Calculated properties

| Formula | Symmetry | System | Theory | Remark | Result |
|---|---|---|---|---|---|
| the reaction MoO2(acac)2* + O* → MoO2(acac)* + CH3C(O)2CHC(CH3)O* on Mo(321) precovered with 7.8 O per nm² | - | 1.67 nm² cell, acac: acetylacetonate | harmonic transition-state theory on rev-vdW-DF2 | this method missed its lab check on clean surfaces' barriers; the layer rearranges into a higher form than its reference, and a lower one may exist; only an estimate, as no saddle converged; may be too fast, as any rise to the separated fragments isn't counted | log10 k_fwd (s⁻¹ per site, unit coverages) at 200 °C -18.5; log10 k_fwd (s⁻¹ per site, unit coverages) at 300 °C -13.4; log10 k_fwd (s⁻¹ per site, unit coverages) at 400 °C -9.9 |
| S at the (202̄1)[12̄10] symmetric tilt boundary in hexagonal close-packed Ru | - | 1.39 solute atoms per nm² | PBEsol | the same calculation in r2SCAN missed its lab check | min. E_seg, E(most stable segregation site) − E(most stable site in bulk Ru) -1.59 eV |
| unfunctionalized (101̄0) face of ZnO in the wurtzite structure | - | C atom (in C2H5S; bonded to 2 H, C and S) of reacted EtSH (split into C2H5S (on Zn) and H (on O)), coverage 0.75 per nm² | HSE06 ΔSCF on r²SCAN+rVV10 geometries | its lab check passed, but had no case like this; other products may be lower | C 1s binding energy (referenced to the vacuum level of the adsorbate-free surface, calibrated to one measured line) 290.27 eV |
| thermal ALD of CoSi2 on Co/Si-terminated CoSi2(110) from Co(EtCp)2, then SiH4, then H2 | - | doses: 10 Pa for 2 s then 100 Pa for 10 s then 100 Pa for 10 s, with 5 s purges | a mean-field microkinetic model on RPBE//rev-vdW-DF2 (worse than guessing on published processes) | this model missed its lab check; growth from the precursor alone may be false; the model has no sink for the precursor's carbon, so any that stays limits growth; no growth of CoSi2; that may be false, as this functional puts deposition too far uphill | net Co gain per ALD cycle at a substrate temperature of 200 °C 0.00 atoms/nm²; net Si gain per ALD cycle at a substrate temperature of 200 °C 0.00 atoms/nm²; net Co gain per ALD cycle at a substrate temperature of 300 °C 0.00 atoms/nm²; net Si gain per ALD cycle at a substrate temperature of 300 °C 0.00 atoms/nm²; net Co gain per ALD cycle at a substrate temperature of 400 °C 0.00 atoms/nm²; net Si gain per ALD cycle at a substrate temperature of 400 °C 0.00 atoms/nm² |
| Ti₂AlC | P6₃/mmc | K atom occupying a Ti lattice site | PBEsol on r²SCAN geometries | not checked against measurements | dissolution energy of K with elemental bulk K and Ti as reference states 6.43 eV |
| amorphous indium gallium zinc oxide with an atomic ratio of In:Ga:Zn = 10:1:1 | - | In atom (bonded to 5 O; 3.15 Å from the defect) at interstitial H (charge +1; as a hydroxyl; nearest metals In at 2.4 Å, In at 2.6 Å, In at 2.7 Å, In at 2.8 Å and In at 3.1 Å) | HSE06 on r²SCAN geometries | such values missed their lab check, which had only other elements; a learned potential made the glass | ¹¹⁵In NQCC (C_Q) -169 MHz |
| C on O's site with added H near the interface of amorphous HfO2 on amorphous In3GaZn2O8 | - | 6.4 Å into the amorphous In3GaZn2O8 from interface 2 | HSE06 | one site in one model; includes a wider rearrangement of the stack; the passivant doesn't stay bonded at the defect; not checked against measurements | energy to release H to an interstitial site 6.3 Å into amorphous In₃GaZn₂O₈, Fermi level at the VBM of amorphous In₃GaZn₂O₈ 0.46 eV; E_B, positive when bound, relative to interstitial H 6.3 Å deep in amorphous In₃GaZn₂O₈, E_F = E_CBM of amorphous In₃GaZn₂O₈ 0.41 eV |
| AlCl adsorbed on Rh(100) | - | - | detailed balance with unit sticking on r²SCAN+rVV10//rev-vdW-DF2 | the same calculation in rev-vdW-DF2 missed its lab check on binding energies | log10(k_des/s⁻¹) at 200 °C -30.1; log10(k_des/s⁻¹) at 300 °C -22.1; log10(k_des/s⁻¹) at 400 °C -16.5 |
| Ca-doped Sr₄Ti₃O₁₀ (Ruddlesden-Popper phase, 1 Sr replaced per 2 formula units) | - | stress-free, space group P1, the ideal Ruddlesden-Popper cell's axes a ≤ b, single domain at 0 K and fixed strain | PBEsol | the same calculation in r2SCAN+rVV10 missed its lab check; the cell is polar, so this may be a frozen ferroelectric's response | effective dielectric constant along the a axis over a ±1 MV/cm field range 165; induced polarization along the a axis at 1 MV/cm for the stiffer field polarity 12.94 μC/cm²; energy storage density (ESD) at 1 MV/cm in the stiffer of the ±a directions 4.90 J/cm³; field-induced polarization along a at 1 MV/cm (softer sense) 16.13 μC/cm²; volumetric energy density on charging to 1 MV cm⁻¹ in the dielectrically softer sense along a 5.82 J/cm³ |
| wurtzite Zn0.67Mg0.33O with S on 2.08% of the anion sites | - | stress-free, one quasi-random Zn32Mg16O47S cell | r²SCAN+rVV10 | - | average first-shell bond length of Mg 1.965 angstrom |
| N-incorporated SiO₂ on the polar surfaces of 4H-SiC | - | O atom (bonded to 2 Si at 1.59 to 1.70 Å with an angle of 134°; 1.8 Å from the defect's centre; 2.1 Å into the amorphous SiO2 from the interface at the C face (000-1) of 4H-SiC) at an O vacancy (charge +2; 1.5 Å into the amorphous SiO2 from the interface at the C face (000-1) of 4H-SiC) in a stack | r²SCAN ΔSCF on HSE06 geometries | atoms' shifts narrowly missed their lab check; one small model of the interface; a final state kept from drawing electrons into an empty level | core-level shift (CLS) of O 1s from its mean binding energy inside the pristine (defect-free) amorphous SiO₂ 1.88 eV |
| 4H-silicon carbide | - | complex of a Sc atom occupying a Si lattice site and a Si antisite on the C site, 4H polytype, charge +3, Cs symmetry, local vibrational mode: the 3rd highest of 3, mostly of atoms other than the defect's Si, in a phonon gap | RPBE at r²SCAN's lattice | its lab check passed, but had no case like this | harmonic frequency ω 639 cm^-1 |
| a free-standing (211) film of 5 cation layers cut from antipolar orthorhombic (Pbca) Hf0.5Zr0.5O2 | - | indexed on a 10.0 × 5.2 × 5.1 Å cell, Hf and Zr in alternate planes, in-plane lattice relaxed, with areas as cut, bare | LDA on r²SCAN+rVV10 geometries | not checked against measurements | surface energy (mean of both faces) 1.4 J m⁻²; energy with respect to the bulk monoclinic (P21/c) phase 416.3 meV per cation; energy of the parent bulk crystal relative to the bulk monoclinic (P21/c) phase 26.8 meV per cation; magnitude of the vacuum potential step across the slab 0.05 eV |
| anatase titania | I4₁/amd | Fe atom occupying a Ti lattice site, net spin 5 μB at charge -1 and 4 μB at charge -2 | r2SCAN | one charge would lose its carrier to a band; depends on the cell's size; such values missed their lab check | Franck–Condon relaxation energy in charge state -1 after a vertical transition from charge state -2 0.30 eV; Huang–Rhys factor in charge state -1, starting from the geometry of charge state -2 3.4; energy of the effective phonon mode at charge -1, 1D configuration coordinate for the -1/-2 transition 62 meV; Franck–Condon relaxation energy in charge state -2 after a vertical transition from charge state -1 0.28 eV; Huang–Rhys factor in charge state -2, starting from the geometry of charge state -1 3.2; energy of the effective phonon mode at charge -2, 1D configuration coordinate for the -1/-2 transition 51 meV |
| IrCp(CO)2 adsorbed on Ir(211) precovered with 5.5 H per nm² | - | 1.82 nm² cell | RPBE//rev-vdW-DF2 | the same calculation in rev-vdW-DF2 missed its lab check on clean surfaces; an adsorbate's ring lies on the surface, and has nearly left its metal | adsorbate binding energy (negative = attractive) -1.15 eV |
| interstitial Rh in amorphous ZrO₂ | - | charge -1, mean over cells' lowest sites | r2SCAN | a learned potential made the glass | electrons lost by Rh according to Bader charge analysis -0.25 e; total magnetic moment 0.0 Bohr magnetons |
| purple gold (AuAl₂) | Fm3̄m | Ta atom occupying an Al lattice site | PBEsol on r²SCAN geometries | not checked against measurements | dissolution energy of Ta with elemental bulk Ta and Al as reference states 1.99 eV |
| RuCp2 adsorbed on β-Si3N4(0001) with 6.0 Si-H and 6.0 NH per nm² | - | coverage 0.67 per nm², intact | r²SCAN+rVV10 | - | sum of the net atomic Bader charges over the adsorbate 0.00 e; adsorption-induced vacuum level shift -0.19 eV |
| reaction NbH3Cp2(g) + 4 SiH3Cl(g) → NbSi2(s) + 2 CpH(g) + 2 SiH2Cl2(g) + 9/2 H2(g) | - | - | CCSD(T) with measured sublimation enthalpies and rev-vdW-DF2's formation energy of the solid | - | heat of reaction at 298 K (ΔH) -1.19 eV |
| amorphous In-Ga-Zn oxide (In:Ga:Zn = 3:1:2) | - | O atom (bonded to 2 In and 2 Zn; 3.24 Å from the defect) at interstitial H (charge +1; as a hydroxyl; nearest metals Zn at 2.3 Å, Zn at 2.5 Å, Zn at 2.8 Å, Ga at 3.1 Å and Zn at 3.1 Å) | LAK on r²SCAN geometries | such values missed their lab check; a learned potential made the glass; the sign means little, as η is near 1 | C_Q(¹⁷O) -1.71 MHz |
| N₂H₄ on clean Cu(100) | - | coverage 0.99 per nm², intact | r²SCAN+rVV10 | this method missed its lab check | electronic adsorption energy ΔE_ads, exothermic negative -1.23 eV |
| hydroxylated monoclinic HfO2(-111), with 2.3 terminal OH and 2.3 bridging OH per nm² | - | band of the Hf-F stretch of F bonded to Hf and Mo (the higher in wavenumber of 2 such; 2 modes per cell) at the reacting site before the step O-MoF5* + H2O → O-MoF4(OH)* + HF (earlier: MoF6 binds at O-H and loses F as HF), 1.3 nm² cell | PBEsol | not checked against measurements; other bonds also changed, which the equation doesn't show; less sure, as it couples to atoms that were held | IR intensity per cell with the field normal to the surface 45 km/mol |
| CoSi(100) slab with one Sc atom substituted at the Co site 4.3 Å below its Co/Si-terminated surface | - | - | r²SCAN+rVV10 on rescaled rev-vdW-DF2 geometries | the same calculation in rev-vdW-DF2 missed its lab check on pure metals; the slab may have a lower magnetic state; the clean slab may be magnetic | Sc-for-Co substitutional energy E_subst (reference states: pure solid Sc, pure ferromagnetic solid Co) 2.32 eV |
| F⁻ formation from gaseous C₂F₅CH=CH₂ by electron-induced ion-pair dissociation, leaving CH₂CHCF₂CF₂⁺ | - | parent molecule: 3,3,4,4,4-pentafluoro-1-butene | CCSD(T)//ωB97X-D3(BJ) | not checked against measurements | thermochemical reaction threshold ΔE(0 K) 10.43 eV |